Simulation summary

Calculations on the bond-breaking step that turns adsorbed CH3CH(CH3)NCHCH3 into adsorbed CH3CH(CH3)NCCH3 plus hydrogen adatom on Co/Si-terminated CoSi2(110) with RPBE//rev-vdW-DF2 yield an Ea from the adsorbed reactant of 0.58 eV and a TS energy vs. gas-phase reactant of 0.14 eV.
With r2SCAN ΔSCF on r2SCAN+rVV10 geometries, we obtain for an N atom (in C4H13HfN2O; bonded to 2 C and Hf; one of 2 alike) of the adsorbed product of the step O-Hf(NMe2)3* + H2O → O-Hf(NMe2)2(OH)* + HNMe2 (earlier: Hf(NMe2)4 binds at O-H and loses NMe2 as HNMe2) on monoclinic ZrO2(001) hydroxylated to 7.5 bridged OH groups/nm² (coverage 0.93 per nm²) (remark: not checked against measurements; the product may have lower forms) a N 1s core-level shift with respect to N bound to 2 C and Hf in gas-phase Hf(NMe2)4 of -0.62 eV, a N 1s core-level shift in the initial-state approximation, referenced to N bonded to 2 C and Hf in gas-phase Hf[N(CH3)2]4 of 0.24 eV and a final-state (FS) term of the N 1s CLS vs. N coordinated by 2 C and Hf in a free TDMAH molecule of -0.86 eV.
Calculations on an In atom (bonded to 6 O; 2.82 Å from the defect) at interstitial H (charge -1; as a hydroxyl; nearest metals Ga at 2.3 Å, Ga at 2.4 Å, In at 2.8 Å, In at 2.8 Å and Zn at 2.9 Å) in amorphous In-Ga-Zn-O (In:Ga:Zn = 1:1:2) with HSE06 on r2SCAN geometries (remark: such values missed their lab check, which had only other elements; a learned potential made the glass; it may ionize in a larger cell; metals trap two of the electrons, and in HSE06 such forms are almost never as stable as charge +1; includes a lasting rearrangement of the glass) yield a C_Q (e²qQ/h) of ¹¹⁵In of -88 MHz.
Calculations on the aluminum–yttrium complex (AlGe–YGe) in quartz-type GeO2 (in its lowest form at each charge) with DD-r2SCAN (remark: not checked against measurements) yield a relaxation volume for q = -1, EF at the VBM of 24.1 Å³ and a ΔV_rel (q = -1, EF = EC) of 16.5 Å³.
With r2SCAN+rVV10, we obtain for one NO molecule in TiSi2O6 glass (at one cell's lowest site, centred 2.92 Å from the nearest atom of the undisturbed glass, closest contact N to O 2.69 Å, at rest) (remark: a learned potential made the glass; the search can miss sites where the gas takes an electron or reacts) an overall charge on the molecule by Bader partitioning of -0.01 e, a spin moment on the molecule normalized to the free-molecule value of 0.96, a bond length r of the molecule of 1.164 angstrom, a largest shift in position of a host atom of 0.03 angstrom and a glass strain energy of 0.00 eV.
With LAK on r2SCAN geometries, we obtain for an O atom (bonded to 2 In and 1 Ga; 3.40 Å from the defect) at an O vacancy (charge 0; the missing O was bonded to 2 In and 2 Ga; nearest metals In at 1.8 Å, Ga at 2.1 Å, Ga at 2.1 Å, In at 2.6 Å and Ga at 3.3 Å) in amorphous In-Ga oxide (In:Ga = 1:2) (remark: such values missed their lab check; a learned potential made the glass) a ¹⁷O C_Q of 5.34 MHz.
With B2GP-PLYP-D3(BJ)//ωB97X-D3(BJ), we obtain for the gas-phase ion-pair formation e⁻ + SeCl(NMe2) → SeCl⁻ + NMe2⁺ (rearranged) + e⁻ (remark: not checked against measurements) a thermodynamic threshold energy at 0 K of 5.72 eV.
With r2SCAN-D4/SMD//B3LYP-D4, we obtain for the aqueous cleavage of the Si-O bond of Si(OSiH3)(OH)2-OH (a cluster model of SiO2) by water (3 further explicit waters, in pure water, an alternative to the lowest path found, associative path) (remark: this method missed its lab check) a largest free energy barrier at 25 °C measured from the reactants or any preceding minimum of 71.0 kJ/mol.
Calculations on a wurtzite-type Al0.67Sc0.33N(0001) capacitor with Ti-terminated TiN(111) electrodes at zero bias (8 cation planes thick, ordered alloy with zigzag chains of the rarer cation, rock-salt TiN strained to fit the film, abrupt single-domain model, with 1/3 H added for each outermost cation at its top interface, polarized away from the top interface) with LDA on r2SCAN+rVV10 geometries (remark: the same calculation in HSE06 missed its lab check; the electrode is strained by up to 5.6%) yield an n-type SBH (polarization away from the interface) of 0.56 eV, an electron SBH at the interface on the head side of the polarization vector of 1.46 eV, a hole barrier height for polarization directed away from the interface of 2.32 eV and a φBp at the interface where P points from the film into the electrode of 1.42 eV.
With LAK with a full core hole on r2SCAN geometries, we obtain for an O atom (neighbours Ga at 1.83 Å (which has 4 O), Ga at 1.88 Å (4 O), Ga at 1.92 Å (4 O); 2.42 Å from the defect) at an O vacancy (charge +2; the missing O was bonded to 3 Ga; nearest metals Ga at 2.2 Å, Ga at 2.6 Å, Ga at 2.9 Å, Ga at 3.1 Å and Ga at 3.1 Å) in indium gallium oxide (amorphous, 1 In per 5 Ga) (1 eV broadening, energy scale calibrated to ZnO's measured peak) (remark: such values missed their lab check; a learned potential made the glass) an O K-edge onset energy (σ = 0.25 Mb) of 532.94 eV, a centre of gravity of the oxygen K-edge X-ray absorption spectrum over 528–548 eV of 538.68 eV, an O K-edge XANES peak energy (peak 1 of 2) of 536.1 eV and an O K-edge photoabsorption peak location (no. 2 of 2) of 543.4 eV.
Calculations on a (101) slab of ZrAl3 (I4/mmm, tetragonal) (D023 structure, 15.6 Å slab, relaxed in the 1×1 cell, cut between atomic planes 0.49 Å apart, with Al outermost on both sides) with r²SCAN yield an E_vac − EF (the lower of its 2 distinct values) of 4.10 eV and an E_vac − EF (the higher of its 2 distinct values) of 4.68 eV.
With LDA on r2SCAN+rVV10 geometries, we obtain for a free-standing (110) film of 6 cation layers cut from rutile (P42/mnm) GeO2 (2×1 cell, bare, doped with 2 La for Ge and 1 O vacancy per 36 Å² cell, dopants in the middle layers) (remark: not checked against measurements) a solution energy (taking up hexagonal La2O3 and giving off rutile GeO2) of 0.955 eV per La and an absolute difference in vacuum-level step between the doped and undoped films of 1.64 eV.
Calculations on a C atom (in C8H24N4Ta; bonded to 3 H and N; one of 8 alike) of the adsorbed product of the step O-H* + Ta(NMe2)5 → O-Ta(NMe2)4* + HNMe2 on hydroxylated anatase TiO2(001), with 4.7 terminal OH per nm² (coverage 0.78 per nm²) with r2SCAN+rVV10 (remark: the real surface's full reconstruction is left out; the product may have lower forms) yield a minimum C–H bond length of 1.09 angstrom, a length of the longest carbon–hydrogen bond of 1.10 angstrom, a length of the C–N bond of 1.45 angstrom and a perpendicular height above the outermost heavy atom of the adsorbate-free substrate of 5.1 angstrom.
Calculations on the aluminum–yttrium complex (AlZr–YZr) in ordered Hf0.5Zr0.5O2 (Pc, monoclinic) (polar orthorhombic phase, Hf and Zr in alternate (001) planes, charge 0, atom: Y with 7 O at 2.19 to 2.37 Å, part of the defect) with r²SCAN yield a net Bader charge on Y in the ground state of 2.24 e.
Calculations on CdTe (F-43m) with Al on 3.12% of the Cd sites (4.5×10²⁰ cm⁻³) (periodic array of neutral dopants, at the undoped r2SCAN+rVV10 lattice, no spin-orbit coupling) with LAK on r2SCAN geometries (remark: the same calculation in HSE06 missed its lab check; the sampled k-points may miss some valleys) yield a blue shift of the absorption edge of the undoped host at the same electron concentration in jellium of 1.075 eV, an optical mass of the pristine host at the same free-electron density with compensating jellium of 0.356 m_e and an unscreened plasma energy ħω_p of the undoped host at the same electron density in jellium of 1.32 eV.
With rev-vdW-DF2//r2SCAN+rVV10, we obtain for the etch step (*O)Si(OH)3 + H2O(g) + H2O(g) → *OH + H2O(g) + Si(OH)4(g) (H2O breaking the last Si-O back bond, with a second H2O as the proton's relay; once the site has reacted with 2 H2O) on amorphous Si2N2O surface bearing 1.7 NH2 groups, 3.4 OH groups and 3.4 NH groups per square nanometer (at the Si that starts bonded to O at 1.62, O at 1.63, O at 1.63 and O at 1.68 Å, whose 1.68 Å bond breaks, 1.18 nm² cell) (remark: not checked against measurements; one patch of a glass that a learned potential made; one site of one small amorphous model; the surface is metastable, as it has a lower form) an E(slab with both reactants co-adsorbed) − E(slab) − ΣE(isolated molecules) of -1.42 eV.
Calculations on Si_Se in free-standing monolayer 1T-ZrSe2 with HSE06 (remark: such sites, shapes and spins missed their lab check) yield a μ_spin, net, at charge -1 of 1 μB, a nearest-neighbor Si–Zr distance in charge state -1 of 2.55 angstrom, a Bader (QTAIM) charge of the Si atom, q = -1 of -0.86 e, a μ_spin, net, at charge -2 of 0.0 μB, a nearest-neighbor Si–Zr distance in charge state -2 of 2.56 angstrom and a Bader (QTAIM) charge of the Si atom, q = -2 of -1.06 e.
With LDA, we obtain for polar orthorhombic (Pca21) Hf0.5Zr0.5O2 with Mg on 6.25% of the cation sites and compensating vacancies on 3.12% of the O sites ((111) film at 0% biaxial strain, one quasi-random Hf15Zr15Mg2O62 cell, lowest unconstrained path found for polarization reversal in 32 formula units) (remark: not checked against measurements) a switching barrier Eb of 20.7 meV per formula unit.
Calculations on the reaction C5H5* → C5H4* + H* (ligand's decomposition on a metal; following CpH → C5H5* + H) on clean Pt(111) (1.07 nm² cell) with r2SCAN+rVV10 (remark: not checked against measurements; its electronic state is in doubt) yield a reaction energy (negative = exothermic) of 0.96 eV and an E_rxn to the product, at the best site located of 0.77 eV.
With ωB97M-V//ωB97X-D3(BJ), we obtain for the gas-phase dissociation Ni(OH)(dmamp)⁻ → Ni(dmamp)⁻ + OH (dmamp: 1-dimethylamino-2-methyl-2-propoxo) (remark: not checked against measurements; a ground state's spin is unsure) an energy of dissociation at 0 K of 4.51 eV.
Calculations on gaseous AsEt (name: ethylarsenic) with binary-encounter-Bethe (BEB) theory on Hartree-Fock orbitals with an ωB97M-V threshold (remark: this method missed its lab check) yield a maximum total electron-impact ionization cross section of 9.90 Å².
With collision-limit rate theory on r2SCAN-D4//ωB97X-D3(BJ), we obtain for the gas-phase ligand exchange ScCp2Cl + GeH4 → ScHCp2 + GeH3Cl (remark: not checked against measurements; no saddle was found, and the real rate may be far lower) an upper bound on log10(k∞/cm³ molecule⁻¹ s⁻¹) at 100 °C of -30.8, an upper bound on log10(k∞/cm³ molecule⁻¹ s⁻¹) at 200 °C of -26.1, an upper bound on log10(k∞/cm³ molecule⁻¹ s⁻¹) at 300 °C of -23.0 and an upper bound on log10(k∞/cm³ molecule⁻¹ s⁻¹) at 400 °C of -20.8.
With detailed balance with unit sticking on r2SCAN+rVV10//rev-vdW-DF2, we obtain for NH3 adsorbed on Al-terminated Ni2Al3(10-11) (remark: the same calculation in rev-vdW-DF2 missed its lab check on binding energies) a lg(k_des/s⁻¹) at T = 200 °C of 3.1, a lg(k_des/s⁻¹) at T = 300 °C of 5.1 and a lg(k_des/s⁻¹) at T = 400 °C of 6.6.
Calculations on a single Cu adatom at an A step (with a square microfacet) of Zn(0001) with transition-state theory on r2SCAN+rVV10 (remark: this method missed its lab check on barriers; the adatom is metastable, as it's lower once it enters or rearranges the surface; only a scale, as the barrier is under 3 kT) yield a terrace site-to-site jump frequency per path at 100 °C of 2.1e+11 s⁻¹, a terrace site-to-site jump frequency per path at 250 °C of 4.2e+11 s⁻¹ and a terrace site-to-site jump frequency per path at 400 °C of 6.2e+11 s⁻¹.
With HSE06 on r2SCAN+rVV10 geometries, we obtain for monoclinic (P21/c) Hf0.5Zr0.5O2 with Gd on 12.5% of the cation sites and F on 6.25% of the anion sites (stress-free, one quasi-random Hf14Zr14Gd4O60F4 cell) (remark: not checked against measurements; 4f levels left out) a HOMO energy relative to the polar Pca2_1 phase, anion-aligned of 0.01 eV and a conduction-band offset relative to the polar Pca21 phase (anion-aligned) of -0.13 eV.
Calculations on the reaction HCOOH* → CHOH* + O* on Mo(110) precovered with 2.9 (CH3)3CN per nm² (1.75 nm² cell) with optB88-vdW//rev-vdW-DF2 (remark: the same calculation in rev-vdW-DF2 missed its lab check on clean surfaces' barriers; any barrier to entering the layer is left out) yield a TS energy vs. gas-phase reactant of -0.96 eV.
Calculations on an adlayer of Me-amd on Al/Cu-terminated θ-CuAl2(101) (1.41 nm² cell, Me-amd: N,N'-dimethylacetamidinate) with optB88-vdW//rev-vdW-DF2 (remark: not checked against measurements; the surface itself rearranges; at best metastable in rev-vdW-DF2) yield a coverage-dependent average formation energy per adsorbate, θ = 3.6 nm⁻², relative to CH4, NH3 and H2 in the gas phase of 2.96 eV.
Calculations on the cleavage of the Si–Cl bond in the Si(SiH3)3–Cl cluster model of halogen-etched silicon by HF2⁻ in aqueous solution (1 further explicit water, etchant at 1 mol/L, associative path) with B3LYP-D4/C-PCM (remark: this method missed its lab check; with so few waters the barrier may be far off) yield a Gibbs energy change at 25 °C on going from the structure at the foot of the ωB97M-V barrier to the one at its top of 30.9 kJ/mol.
With ωB97M-V/SMD//B3LYP-D4, we obtain for the Si–O bond-breaking reaction of water with Si(OSiH3)2F-OSiH3 (a cluster mimicking SiO2) promoted by F⁻(aq) (3 further explicit waters, etchant at 1 mol/L, associative path) (remark: this method missed its lab check) an electronic part (gas phase) of the Gibbs activation barrier at 25 °C of -62.3 kJ/mol, an implicit solvation contribution to the free energy barrier at 25 °C of 37.5 kJ/mol and a ZPE part of the Gibbs barrier (25 °C) of 4.9 kJ/mol.
Calculations on the first intermediate in the aqueous cleavage of the Si-O bond of SiF3-OSi(OH)3 (a cluster model of SiO2) by H2O2 (keeping its O-O bond) (3 further explicit waters, etchant at 1 mol/L, associative path; at this point: adduct) with B3LYP-D4/C-PCM yield a Si(central)–O(leaving) bond length of 1.644 angstrom.
Calculations on HN(SiMe3)2 on a bare Ti(0001) slab (coverage 0.84 per nm², intact) with r2SCAN+rVV10 (remark: the slab's magnetism is unchecked; the slab's magnetism is probably much exaggerated; at best metastable, as a reacted form is lower in r2SCAN+rVV10; some Bader basins are ill defined) yield a Bader net charge on the adsorbed molecule or its fragments of -0.34 e.
Calculations on Nb in place of one Ir atom 3.8 Å below the Ir(100) surface with rev-vdW-DF2 (remark: the real surface reconstructs, unlike this one) yield a vertical position of Nb above the clean surface's outermost atoms of -3.77 angstrom, a distance of Nb from the ideal lattice position of 0.00 angstrom, a closest niobium–iridium contact distance of 2.72 angstrom, a Bader net atomic charge Q(Nb) of 1.46 e and a maximum host-atom displacement of 0.06 angstrom.